the gas-phase reaction SnH3(OiPr) → SnH4 + Me2CO was studied in ωB97M(2)//PBE0-D3(BJ) (remark: not checked against measurements), where its enthalpy of reaction at 298 K equals 62.6 kJ mol⁻¹.
Within PW6B95-D3(BJ)//ωB97X-D3(BJ), the reaction of Rh(CH₂CHCH₂)₃ with SiH₂Cl₂ to form Rh(CH₂CHCH₂)₂(SiHCl₂) and CH₃CHCH₂ in the gas phase (remark: not checked against measurements) is found to have a ΔH_rxn at 298 K of -86.3 kJ mol⁻¹.
Within PBE0-D3(BJ)//ωB97X-D3(BJ), the gas-phase reaction HN(CH3)2 + cyclo[OSiH2OSiH2OSiH2OSiH2] → CH3N(CH3)SiH2OSiH2OSiH2OSiH2OH (second reactant: a molecular model of a siloxane ring of four Si; surface modeled: silica) (remark: not checked against measurements) is found to have a ΔH_rxn at 298 K of 22.9 kJ mol⁻¹.
Within RPBE//PBE0-D3(BJ), the gas-phase reaction Co(iPr-amd)2 → CoH(iPr-amd) + CH3CH(CH3)NC(CH3)NC(CH3)CH3 (iPr-amd: N,N'-diisopropylacetamidinate) (remark: not checked against measurements) is found to have an enthalpy of reaction at 298 K of 170.0 kJ mol⁻¹.
Within ωB97M(2)//PBE0-D3(BJ), the gas-phase reaction Fe(acac)3 + NH3 → Fe(NH2)(acac)2 + Hacac (acac: acetylacetonato) (remark: not checked against measurements; a ground state's spin is unsure) is found to have an enthalpy of reaction at 298 K of 96.1 kJ mol⁻¹.
the gas-phase reaction Al(CH3CH(CH2)CH3)2Cp → AlH(CH3CH(CH2)CH3)Cp + CH3C(CH2)CH3 was studied in ωB97M(2)//PBE0-D3(BJ) (remark: the same calculation in ωB97M-V missed its lab check), where its enthalpy of reaction at 298 K equals 104.5 kJ mol⁻¹.
the gas-phase reaction ScH3 + NH3 → ScH2(NH2) + H2 was studied in ωB97M(2)//PBE0-D3(BJ) (remark: not checked against measurements), where its enthalpy of reaction at 298 K equals -122.4 kJ mol⁻¹.
the gas-phase reaction P(iBu)3 → PH(iBu)2 + Me2C=CH2 was studied in r2SCAN-D4//PBE0-D3(BJ) (remark: not checked against measurements), where its enthalpy of reaction at 298 K equals 95.2 kJ mol⁻¹.
Within ωB97M-V//PBE0-D3(BJ), the gas-phase reaction Sn(OEt)4 + H2S → Sn(OEt)3(SH) + EtOH (remark: not checked against measurements) is found to have an enthalpy of reaction at 298 K of -33.0 kJ mol⁻¹, a Gibbs energy change on reaction at 298 K and 1 bar of -42 kJ mol⁻¹, a Gibbs energy change on reaction at 500 K and 1 bar of -50 kJ mol⁻¹ and a Gibbs energy change on reaction at 700 K and 1 bar of -59 kJ mol⁻¹.
Within ωB97M(2)//PBE0-D3(BJ), the gas-phase reaction PdCp(allyl) + H2O → Pd(allyl)(OH) + CpH (remark: not checked against measurements) is found to have an enthalpy of reaction at 298 K of 146.2 kJ mol⁻¹.
Within CCSD(T)//PBE0-D3(BJ), the gas-phase reaction CH3NCHC(CH2)OH → CH3NCHCCH + H2O (remark: not checked against measurements) is found to have an enthalpy of reaction at 298 K of 146.1 kJ mol⁻¹.
Within CCSD(T)//PBE0-D3(BJ), the gas-phase reaction NH2CH2CH2NH2 → CH2CH2NH2 + NH2 (remark: not checked against measurements) is found to have an enthalpy of reaction at 298 K of 358.4 kJ mol⁻¹.
the gas-phase reaction HfCl3(OtBu) → HfCl3(OH) + Me2C=CH2 was studied in CCSD(T)//PBE0-D3(BJ) (remark: not checked against measurements), where its enthalpy of reaction at 298 K equals 84.3 kJ mol⁻¹.
the gas-phase reaction cyclo[C(CH3)CH2CH2CH2CH] → cyclo[C(CH3)CHCH2CHCH] + H2 was studied in optB88-vdW//PBE0-D3(BJ) (remark: not checked against measurements), where its enthalpy of reaction at 298 K equals 85.6 kJ mol⁻¹.
the gas-phase reaction Ti(CH3)2Cp2 → Ti(CH3)2Cp + Cp was studied in rev-vdW-DF2//PBE0-D3(BJ) (remark: not checked against measurements), where its enthalpy of reaction at 298 K equals 339.4 kJ mol⁻¹.
the gas-phase reaction TaF4(NHtBu) → TaF4(NH2) + Me2C=CH2 was studied in PBE0-D3(BJ) (remark: not checked against measurements), where its enthalpy of reaction at 298 K equals 71.0 kJ mol⁻¹ and its reaction entropy at 298 K and 1 bar equals 180 J/(mol K).